Computed values

V₇RuBa₂₄O₄₀ (space group I4̄m2, no. 119) by r2SCAN+U => largest site-resolved magnetic moment 2.43 Bohr magnetons, net magnetization 0.10 T
Be₃Ru (112) (space group I4/mmm, no. 139) by r²SCAN (remark: on (112), O next to Be, H to Be and Ru) => r2SCAN energy of H₂O fragments coadsorbed on neighboring sites -2.11 eV